Relaxed structures from a DFT study of these cases:
- a Si vacancy with added 3 H near the interface of pseudomorphic Si0.75Ge0.25 on Si(001)
- a Si vacancy near the interface of pseudomorphic Si0.75Ge0.25 on Si(001)

They can include metastable forms and reference structures, such as a clean host or a free molecule. Learned potentials proposed many of the starting structures, and made any amorphous part.

A periodic cell (Ge30H3Si209, net moment 1 μB), relaxed in r2SCAN:
242
Lattice="12.174 0 0 0 12.174 0 0 0 32.9198" pbc="T T T"
Si 7.91 0.592 0.686
Si 11.56 1.846 0.69
Si 3.034 3.024 0.709
Si 6.676 4.278 0.69
Ge 10.339 5.468 0.712
Si 1.825 6.676 0.705
Si 5.465 7.917 0.704
Ge 9.117 9.127 0.711
Ge 0.625 10.301 0.687
Si 4.266 11.556 0.711
Ge 0.01 0.017 2.082
Si 3.658 1.206 2.075
Ge 7.306 2.435 2.082
Si 10.965 3.626 2.101
Si 2.404 4.842 2.058
Si 6.101 6.1 2.054
Si 9.745 7.301 2.116
Si 1.225 8.47 2.101
Si 4.853 9.729 2.083
Si 8.469 10.97 2.083
Ge 4.245 5.486 3.436
Si 7.907 6.7 3.435
Si 1.864 0.596 3.459
Si 5.466 1.786 3.458
Si 9.161 3.021 3.472
Si 0.6 4.265 3.453
Si 11.576 7.887 3.469
Si 3.034 9.12 3.458
Si 6.668 10.341 3.455
Ge 10.305 11.559 3.489
Ge 8.53 4.868 4.849
Si 0.001 6.069 4.847
Si 3.608 7.308 4.837
Si 7.291 8.507 4.787
Si 10.97 9.702 4.821
Si 2.459 10.955 4.815
Si 6.084 12.163 4.834
Si 9.722 1.234 4.884
Ge 1.214 2.422 4.854
Ge 4.866 3.614 4.872
Si 7.887 0.629 6.21
Si 10.382 5.455 6.242
Si 1.816 6.672 6.217
Ge 5.476 7.872 6.2
Ge 9.133 9.073 6.194
Ge 0.614 10.356 6.217
Si 4.255 11.587 6.189
Si 11.545 1.809 6.253
Si 3.027 3.035 6.276
Si 6.704 4.239 6.256
Si 12.172 0.015 7.638
Si 3.643 1.194 7.596
Si 7.301 2.422 7.61
Si 10.974 3.634 7.612
Si 2.423 4.867 7.614
Si 6.078 6.04 7.616
Si 9.722 7.243 7.607
Si 1.201 8.486 7.576
Ge 4.88 9.767 7.603
Ge 8.538 10.968 7.605
Si 5.462 1.807 8.947
Si 1.832 0.614 8.988
Si 9.15 3.003 8.958
Si 0.612 4.256 8.996
Si 4.257 5.429 8.974
Si 7.906 6.637 8.958
Ge 11.549 7.905 8.997
Ge 2.999 9.125 8.996
Si 6.716 10.34 8.995
Si 10.373 11.564 9.017
Si 4.839 3.593 10.325
Si 8.522 4.815 10.295
Ge 6.113 0.005 10.376
Si 9.728 1.202 10.361
Si 1.247 2.441 10.356
Si 0.019 6.068 10.38
Ge 3.661 7.243 10.412
Ge 7.324 8.485 10.373
Si 10.953 9.754 10.404
Si 2.381 10.969 10.375
Si 6.709 4.163 11.605
Ge 11.581 1.791 11.742
Ge 10.31 5.503 11.731
Si 7.942 0.631 11.785
Si 3.037 3.046 11.755
Si 1.799 6.668 11.791
Si 5.492 7.896 11.757
Si 9.139 9.161 11.776
Si 0.605 10.338 11.768
Ge 4.22 11.565 11.769
H 6.306 5.409 12.304
Si 3.599 1.235 13.146
Si 7.299 2.463 13.12
Si 2.385 4.843 13.147
Si 9.739 7.354 13.139
Si 1.253 8.528 13.124
Si 8.527 10.974 13.15
Ge 10.925 3.649 13.171
Ge 4.893 9.688 13.195
Si 0.003 12.132 13.161
H 5.188 5.92 13.724
H 6.861 6.49 13.748
Si 1.816 0.576 14.519
Ge 5.456 1.841 14.521
Si 9.066 3.081 14.533
Si 0.6 4.245 14.524
Ge 11.579 7.957 14.514
Si 10.346 11.561 14.518
Si 4.101 5.462 14.615
Si 8.02 6.786 14.615
Si 3.021 9.109 14.557
Si 6.735 10.368 14.556
Ge 9.704 1.23 15.906
Ge 1.214 2.418 15.92
Si 4.851 3.677 15.936
Si 8.51 4.894 15.921
Ge 0.008 6.074 15.933
Si 10.942 9.779 15.927
Si 2.426 10.947 15.902
Si 6.075 12.165 15.919
Si 3.61 7.316 15.954
Si 7.328 8.571 15.953
Si 7.87 0.605 17.304
Si 11.542 1.833 17.315
Si 3.057 3.049 17.311
Si 6.682 4.288 17.28
Si 10.32 5.469 17.306
Si 1.827 6.714 17.342
Si 5.476 7.923 17.272
Si 9.139 9.162 17.313
Si 0.6 10.365 17.28
Si 4.245 11.561 17.271
Si 7.287 2.452 18.643
Si 6.077 6.104 18.649
Si 4.858 9.742 18.641
Si 12.162 0.005 18.657
Si 3.649 1.212 18.65
Si 10.943 3.657 18.669
Si 2.432 4.871 18.67
Si 9.732 7.314 18.654
Si 1.196 8.545 18.665
Si 8.512 10.974 18.672
Si 1.818 0.614 20.011
Si 5.47 1.831 20.011
Si 9.112 3.047 20.015
Si 0.6 4.266 20.021
Si 4.258 5.486 20.019
Si 7.903 6.707 20.012
Si 11.551 7.922 20.021
Si 3.035 9.141 20.012
Si 6.68 10.35 20.013
Si 10.34 11.576 20.024
Si 6.079 0.005 21.372
Si 9.729 1.226 21.38
Si 1.21 2.438 21.376
Si 4.863 3.656 21.375
Si 8.51 4.877 21.371
Si 12.166 6.094 21.377
Si 3.642 7.313 21.373
Si 7.292 8.527 21.376
Si 10.941 9.745 21.381
Si 2.427 10.964 21.375
Si 7.904 0.609 22.735
Si 11.557 1.832 22.736
Si 3.036 3.049 22.733
Si 6.688 4.263 22.734
Si 10.338 5.481 22.732
Si 1.819 6.701 22.735
Si 5.468 7.917 22.735
Si 9.117 9.134 22.738
Si 0.599 10.352 22.734
Si 4.253 11.572 22.733
Si 12.164 0.003 24.094
Si 3.644 1.222 24.093
Si 7.297 2.436 24.093
Si 10.949 3.657 24.095
Si 2.426 4.873 24.093
Si 6.078 6.089 24.093
Si 9.73 7.305 24.093
Si 1.208 8.526 24.094
Si 4.861 9.744 24.092
Si 8.512 10.959 24.099
Si 1.817 0.613 25.452
Si 5.471 1.827 25.452
Si 9.123 3.042 25.453
Si 0.601 4.265 25.454
Si 4.253 5.479 25.452
Si 7.906 6.694 25.453
Si 11.556 7.914 25.453
Si 3.036 9.134 25.451
Si 6.686 10.348 25.455
Si 10.34 11.567 25.456
Si 6.077 0 26.813
Si 9.732 1.218 26.817
Si 1.21 2.438 26.813
Si 4.862 3.651 26.811
Si 8.512 4.866 26.813
Si 12.165 6.088 26.815
Si 3.644 7.306 26.808
Si 7.298 8.52 26.811
Si 10.949 9.739 26.814
Si 2.428 10.96 26.811
Si 7.903 0.606 28.172
Si 11.56 1.827 28.175
Si 3.039 3.043 28.172
Si 6.686 4.255 28.173
Si 10.338 5.472 28.171
Si 1.821 6.697 28.17
Si 5.472 7.908 28.166
Si 9.123 9.129 28.172
Si 0.604 10.347 28.17
Si 4.252 11.565 28.174
Si 3.646 1.219 29.535
Si 7.293 2.429 29.535
Si 10.95 3.65 29.539
Si 2.431 4.871 29.529
Si 6.073 6.081 29.529
Si 9.727 7.298 29.527
Si 1.215 8.522 29.53
Si 4.866 9.732 29.523
Si 8.515 10.956 29.533
Si 12.173 12.173 29.53
Si 1.823 0.605 30.894
Si 5.469 1.822 30.902
Si 9.119 3.035 30.893
Si 0.61 4.26 30.891
Si 4.251 5.475 30.898
Si 7.897 6.691 30.884
Si 11.558 7.903 30.878
Si 3.049 9.121 30.889
Si 6.686 10.344 30.888
Si 10.346 11.568 30.886
Si 8.49 4.861 32.239
Si 0.013 6.091 32.244
Si 7.27 8.509 32.242
Si 10.948 9.729 32.22
Si 2.468 10.955 32.239
Si 9.737 1.212 32.259
Si 1.215 2.432 32.254
Si 4.852 3.648 32.263
Si 3.645 7.299 32.265
Si 6.082 12.165 32.257

A periodic cell (Ge30H3Si209, charge +1), relaxed in r2SCAN:
242
Lattice="12.174 0 0 0 12.174 0 0 0 32.9198" pbc="T T T"
Si 7.911 0.598 0.683
Si 11.561 1.851 0.689
Si 3.035 3.03 0.708
Si 6.678 4.285 0.687
Ge 10.341 5.472 0.711
Si 1.826 6.68 0.705
Si 5.468 7.922 0.703
Ge 9.119 9.132 0.709
Ge 0.627 10.306 0.687
Si 4.267 11.562 0.711
Ge 0.008 0.021 2.08
Si 3.655 1.211 2.074
Ge 7.305 2.441 2.078
Si 10.963 3.629 2.1
Si 2.401 4.846 2.058
Si 6.101 6.105 2.052
Si 9.745 7.305 2.113
Si 1.223 8.474 2.1
Si 4.852 9.734 2.081
Si 8.466 10.975 2.079
Ge 4.243 5.492 3.432
Si 7.906 6.706 3.432
Si 1.858 0.604 3.457
Si 5.464 1.794 3.454
Si 9.157 3.026 3.47
Si 0.596 4.27 3.454
Si 11.573 7.89 3.469
Si 3.032 9.126 3.454
Si 6.666 10.348 3.452
Ge 10.299 11.565 3.484
Ge 8.526 4.873 4.845
Si 12.168 6.072 4.849
Si 3.603 7.312 4.832
Si 7.287 8.512 4.783
Si 10.957 9.707 4.815
Si 2.453 10.961 4.808
Si 6.081 12.17 4.827
Si 9.715 1.237 4.882
Ge 1.204 2.427 4.857
Ge 4.861 3.62 4.868
Si 7.882 0.631 6.208
Si 6.7 4.245 6.25
Si 10.372 5.46 6.245
Si 1.811 6.678 6.215
Ge 5.471 7.878 6.193
Ge 9.124 9.074 6.196
Ge 0.601 10.366 6.202
Si 4.249 11.599 6.177
Si 11.531 1.816 6.257
Si 3.021 3.042 6.272
Si 12.161 0.018 7.632
Si 3.638 1.2 7.589
Si 7.298 2.428 7.601
Si 10.957 3.641 7.621
Si 2.418 4.872 7.613
Si 6.071 6.046 7.609
Si 9.707 7.243 7.613
Si 1.18 8.499 7.556
Ge 4.871 9.779 7.584
Ge 8.528 10.969 7.604
Si 5.461 1.818 8.933
Si 1.822 0.624 8.976
Si 9.129 3.011 8.973
Si 0.603 4.264 8.994
Si 4.253 5.442 8.972
Si 7.886 6.637 8.97
Ge 11.539 7.912 8.993
Ge 2.97 9.159 8.958
Si 6.699 10.344 8.99
Si 10.366 11.561 9.015
Si 1.242 2.448 10.347
Si 4.847 3.601 10.317
Si 8.491 4.82 10.323
Ge 3.611 7.287 10.349
Ge 6.112 0.019 10.364
Si 9.729 1.2 10.357
Si 0 6.072 10.376
Ge 7.299 8.492 10.369
Si 10.934 9.748 10.408
Si 2.362 10.984 10.365
Ge 11.587 1.789 11.735
Si 3.046 3.044 11.733
Si 6.699 4.101 11.652
Ge 10.298 5.495 11.733
Si 5.395 7.992 11.721
Ge 4.204 11.611 11.747
Si 7.96 0.588 11.776
Si 1.783 6.704 11.769
Si 9.116 9.138 11.782
Si 0.59 10.344 11.762
H 6.263 5.198 12.539
H 5.647 6.855 12.63
Si 3.606 1.257 13.143
Si 7.355 2.406 13.117
Si 2.46 4.882 13.084
Si 9.656 7.312 13.142
Si 1.212 8.531 13.126
Ge 10.974 3.657 13.162
Ge 4.856 9.77 13.181
Si 8.532 10.949 13.154
Si 0.006 12.135 13.16
H 6.692 6.29 14.047
Si 1.829 0.575 14.512
Ge 5.492 1.815 14.508
Si 9.113 3.077 14.541
Si 0.663 4.268 14.534
Ge 11.523 7.945 14.508
Si 3 9.131 14.538
Si 10.354 11.555 14.518
Si 6.73 10.36 14.552
Si 4.028 5.413 14.714
Si 7.964 6.73 14.683
Ge 9.731 1.224 15.911
Ge 1.247 2.42 15.913
Si 4.93 3.659 15.926
Ge 0.028 6.087 15.926
Si 3.67 7.354 15.925
Si 10.947 9.778 15.931
Si 2.433 10.954 15.91
Si 6.095 12.155 15.929
Si 8.565 4.87 15.959
Si 7.337 8.575 15.964
Si 7.892 0.605 17.308
Si 11.569 1.835 17.317
Si 3.078 3.058 17.306
Si 6.727 4.285 17.311
Si 10.365 5.464 17.333
Si 1.854 6.709 17.325
Si 5.504 7.934 17.299
Si 9.153 9.166 17.321
Si 0.612 10.367 17.281
Si 4.262 11.559 17.274
Si 0.012 0.007 18.66
Si 3.683 1.214 18.651
Si 7.312 2.441 18.66
Si 10.981 3.652 18.682
Si 2.467 4.879 18.665
Si 6.101 6.105 18.661
Si 9.755 7.317 18.657
Si 1.231 8.551 18.658
Si 4.872 9.751 18.658
Si 8.531 10.977 18.68
Si 1.841 0.623 20.01
Si 5.493 1.831 20.024
Si 9.14 3.048 20.025
Si 0.633 4.268 20.029
Si 4.283 5.49 20.029
Si 7.929 6.71 20.021
Si 11.58 7.921 20.017
Si 3.054 9.145 20.023
Si 6.701 10.354 20.022
Si 10.361 11.581 20.028
Si 6.098 0.005 21.383
Si 9.752 1.227 21.387
Si 1.238 2.44 21.382
Si 4.883 3.657 21.383
Si 8.532 4.878 21.377
Si 0.016 6.098 21.379
Si 3.661 7.315 21.381
Si 7.312 8.53 21.383
Si 10.967 9.748 21.379
Si 2.448 10.971 21.378
Si 7.924 0.612 22.741
Si 11.579 1.837 22.74
Si 3.057 3.051 22.743
Si 6.708 4.266 22.74
Si 10.359 5.485 22.735
Si 1.837 6.705 22.742
Si 5.487 7.92 22.741
Si 9.14 9.137 22.738
Si 0.619 10.359 22.736
Si 4.271 11.575 22.741
Si 0.008 0.008 24.098
Si 3.661 1.224 24.101
Si 7.314 2.438 24.098
Si 10.967 3.661 24.098
Si 2.442 4.876 24.099
Si 6.095 6.091 24.098
Si 9.748 7.309 24.096
Si 1.226 8.531 24.097
Si 4.877 9.746 24.098
Si 8.531 10.961 24.101
Si 1.832 0.616 25.457
Si 5.487 1.83 25.457
Si 9.139 3.046 25.455
Si 0.616 4.269 25.458
Si 4.268 5.482 25.456
Si 7.922 6.698 25.455
Si 11.572 7.92 25.455
Si 3.051 9.138 25.456
Si 6.703 10.351 25.457
Si 10.356 11.571 25.459
Si 6.091 0.002 26.816
Si 9.744 1.222 26.819
Si 1.222 2.442 26.817
Si 4.874 3.655 26.814
Si 8.524 4.869 26.815
Si 0.004 6.093 26.817
Si 3.656 7.309 26.811
Si 7.311 8.523 26.813
Si 10.962 9.743 26.816
Si 2.44 10.963 26.815
Si 7.914 0.61 28.174
Si 11.571 1.832 28.177
Si 3.049 3.048 28.174
Si 6.697 4.26 28.174
Si 10.349 5.477 28.173
Si 1.832 6.701 28.172
Si 5.483 7.912 28.168
Si 9.135 9.134 28.174
Si 0.615 10.351 28.172
Si 4.263 11.569 28.176
Si 0.006 0.003 29.531
Si 3.653 1.222 29.536
Si 7.3 2.433 29.536
Si 10.957 3.655 29.54
Si 2.438 4.874 29.531
Si 6.081 6.085 29.53
Si 9.735 7.302 29.528
Si 1.223 8.526 29.532
Si 4.874 9.736 29.525
Si 8.523 10.96 29.534
Si 1.829 0.609 30.895
Si 5.475 1.827 30.902
Si 9.125 3.04 30.893
Si 0.616 4.264 30.892
Si 4.257 5.48 30.898
Si 7.904 6.696 30.884
Si 11.565 7.907 30.878
Si 3.055 9.125 30.89
Si 6.692 10.349 30.889
Si 10.352 11.573 30.887
Si 8.494 4.865 32.237
Si 0.016 6.095 32.244
Si 7.274 8.514 32.241
Si 10.952 9.733 32.22
Si 2.471 10.958 32.239
Si 9.74 1.217 32.258
Si 1.218 2.436 32.254
Si 4.855 3.652 32.263
Si 3.648 7.302 32.265
Si 6.084 12.17 32.256

A periodic cell (Ge30H3Si209, charge +1), relaxed in r2SCAN:
242
Lattice="12.174 0 0 0 12.174 0 0 0 32.9198" pbc="T T T"
Si 7.911 0.598 0.683
Si 11.561 1.851 0.689
Si 3.035 3.03 0.708
Si 6.678 4.285 0.687
Ge 10.341 5.473 0.711
Si 1.826 6.68 0.705
Si 5.468 7.922 0.703
Ge 9.119 9.132 0.709
Ge 0.627 10.306 0.687
Si 4.267 11.562 0.711
Ge 0.008 0.021 2.08
Si 3.655 1.212 2.074
Ge 7.305 2.441 2.078
Si 10.963 3.63 2.1
Si 2.401 4.846 2.058
Si 6.101 6.105 2.052
Si 9.745 7.306 2.113
Si 1.223 8.474 2.1
Si 4.852 9.734 2.081
Si 8.467 10.975 2.079
Ge 4.243 5.492 3.432
Si 7.906 6.706 3.432
Si 1.858 0.604 3.457
Si 5.464 1.794 3.454
Si 9.157 3.026 3.47
Si 0.596 4.27 3.454
Si 11.573 7.89 3.469
Si 3.032 9.126 3.454
Si 6.666 10.348 3.452
Ge 10.299 11.565 3.484
Ge 8.526 4.873 4.845
Si 12.168 6.073 4.849
Si 3.603 7.312 4.832
Si 7.287 8.512 4.783
Si 10.957 9.707 4.815
Si 2.453 10.961 4.808
Si 6.081 12.17 4.827
Si 9.715 1.237 4.882
Ge 1.204 2.427 4.857
Ge 4.861 3.621 4.868
Si 7.882 0.631 6.208
Si 6.7 4.245 6.25
Si 10.372 5.46 6.245
Si 1.811 6.678 6.215
Ge 5.471 7.879 6.193
Ge 9.124 9.074 6.196
Ge 0.601 10.367 6.202
Si 4.249 11.599 6.177
Si 11.53 1.817 6.257
Si 3.021 3.043 6.272
Si 12.161 0.018 7.632
Si 3.638 1.201 7.589
Si 7.299 2.429 7.601
Si 10.957 3.641 7.622
Si 2.418 4.872 7.613
Si 6.071 6.046 7.609
Si 9.707 7.243 7.614
Si 1.18 8.499 7.556
Ge 4.871 9.779 7.584
Ge 8.528 10.969 7.604
Si 5.461 1.818 8.933
Si 1.822 0.624 8.976
Si 9.128 3.012 8.973
Si 0.603 4.264 8.994
Si 4.253 5.442 8.971
Si 7.885 6.637 8.97
Ge 11.539 7.912 8.993
Ge 2.97 9.159 8.958
Si 6.699 10.344 8.989
Si 10.365 11.562 9.015
Si 1.242 2.448 10.346
Si 4.847 3.601 10.317
Si 8.491 4.821 10.324
Ge 3.611 7.287 10.348
Ge 6.112 0.019 10.364
Si 9.729 1.201 10.357
Si 0 6.072 10.376
Ge 7.298 8.493 10.369
Si 10.933 9.748 10.408
Si 2.362 10.985 10.365
Ge 11.587 1.789 11.735
Si 3.046 3.044 11.733
Si 6.698 4.101 11.652
Ge 10.298 5.495 11.734
Si 5.395 7.991 11.72
Ge 4.204 11.61 11.747
Si 7.96 0.588 11.776
Si 1.783 6.704 11.768
Si 9.116 9.138 11.782
Si 0.59 10.345 11.761
H 6.257 5.197 12.539
H 5.65 6.852 12.627
Si 3.607 1.257 13.143
Si 7.355 2.406 13.117
Si 2.46 4.883 13.084
Si 9.656 7.313 13.142
Si 1.213 8.531 13.126
Ge 10.974 3.657 13.162
Ge 4.857 9.769 13.181
Si 8.532 10.95 13.154
Si 0.006 12.135 13.16
H 6.693 6.291 14.045
Si 1.829 0.576 14.512
Ge 5.492 1.815 14.508
Si 9.113 3.077 14.541
Si 0.663 4.269 14.534
Ge 11.523 7.946 14.508
Si 3 9.131 14.538
Si 10.354 11.555 14.518
Si 6.73 10.36 14.552
Si 4.028 5.413 14.714
Si 7.965 6.73 14.683
Ge 9.731 1.224 15.911
Ge 1.247 2.42 15.913
Si 4.93 3.659 15.926
Ge 0.028 6.087 15.926
Si 3.67 7.354 15.925
Si 10.947 9.778 15.931
Si 2.433 10.954 15.91
Si 6.095 12.154 15.929
Si 8.565 4.87 15.959
Si 7.337 8.575 15.964
Si 7.892 0.605 17.308
Si 11.569 1.834 17.317
Si 3.078 3.058 17.306
Si 6.727 4.285 17.311
Si 10.364 5.464 17.333
Si 1.854 6.709 17.325
Si 5.504 7.934 17.298
Si 9.153 9.166 17.321
Si 0.612 10.367 17.281
Si 4.261 11.559 17.275
Si 0.011 0.007 18.66
Si 3.682 1.214 18.651
Si 7.312 2.441 18.66
Si 10.981 3.652 18.682
Si 2.467 4.879 18.665
Si 6.101 6.105 18.661
Si 9.755 7.317 18.657
Si 1.231 8.551 18.657
Si 4.872 9.751 18.658
Si 8.531 10.977 18.68
Si 1.841 0.623 20.01
Si 5.493 1.831 20.024
Si 9.14 3.048 20.024
Si 0.633 4.268 20.029
Si 4.283 5.49 20.029
Si 7.929 6.71 20.02
Si 11.58 7.92 20.017
Si 3.054 9.145 20.023
Si 6.701 10.354 20.022
Si 10.361 11.581 20.028
Si 6.097 0.005 21.382
Si 9.751 1.227 21.387
Si 1.237 2.44 21.382
Si 4.883 3.657 21.383
Si 8.532 4.878 21.377
Si 0.016 6.098 21.379
Si 3.661 7.315 21.381
Si 7.311 8.53 21.382
Si 10.967 9.748 21.379
Si 2.448 10.971 21.378
Si 7.923 0.612 22.741
Si 11.578 1.836 22.74
Si 3.057 3.051 22.743
Si 6.708 4.266 22.739
Si 10.359 5.485 22.734
Si 1.837 6.705 22.742
Si 5.487 7.919 22.74
Si 9.14 9.137 22.738
Si 0.619 10.359 22.736
Si 4.271 11.575 22.741
Si 0.008 0.007 24.098
Si 3.661 1.224 24.101
Si 7.313 2.438 24.098
Si 10.966 3.661 24.098
Si 2.442 4.876 24.099
Si 6.094 6.091 24.098
Si 9.748 7.309 24.095
Si 1.226 8.531 24.097
Si 4.877 9.745 24.098
Si 8.531 10.961 24.101
Si 1.832 0.616 25.457
Si 5.487 1.83 25.457
Si 9.139 3.046 25.455
Si 0.616 4.269 25.458
Si 4.268 5.482 25.456
Si 7.922 6.698 25.455
Si 11.572 7.92 25.455
Si 3.05 9.138 25.456
Si 6.702 10.351 25.457
Si 10.356 11.571 25.458
Si 6.09 0.002 26.816
Si 9.744 1.222 26.819
Si 1.222 2.442 26.817
Si 4.874 3.654 26.814
Si 8.524 4.869 26.815
Si 0.004 6.093 26.817
Si 3.656 7.309 26.811
Si 7.311 8.523 26.813
Si 10.962 9.743 26.816
Si 2.44 10.963 26.815
Si 7.914 0.61 28.174
Si 11.57 1.832 28.177
Si 3.049 3.048 28.174
Si 6.697 4.26 28.174
Si 10.349 5.477 28.172
Si 1.832 6.701 28.172
Si 5.483 7.912 28.168
Si 9.134 9.134 28.174
Si 0.615 10.351 28.172
Si 4.263 11.569 28.176
Si 0.006 0.003 29.531
Si 3.653 1.222 29.536
Si 7.3 2.433 29.536
Si 10.957 3.655 29.54
Si 2.438 4.874 29.53
Si 6.081 6.085 29.53
Si 9.735 7.302 29.528
Si 1.223 8.526 29.532
Si 4.874 9.736 29.525
Si 8.523 10.96 29.534
Si 1.829 0.609 30.895
Si 5.474 1.827 30.902
Si 9.125 3.04 30.893
Si 0.616 4.264 30.891
Si 4.257 5.48 30.898
Si 7.904 6.696 30.884
Si 11.565 7.907 30.878
Si 3.055 9.125 30.89
Si 6.692 10.349 30.889
Si 10.352 11.573 30.887
Si 8.494 4.865 32.237
Si 0.016 6.095 32.244
Si 7.274 8.514 32.241
Si 10.952 9.734 32.22
Si 2.471 10.959 32.239
Si 9.74 1.217 32.258
Si 1.218 2.436 32.254
Si 4.855 3.653 32.263
Si 3.648 7.302 32.265
Si 6.084 12.17 32.256
